According to DFT-r2SCAN, the (10-13) surface of Ca2Mo3O8 [P63mc] (remark: may be polar) has a surface energy σ of 1.56 J m-2.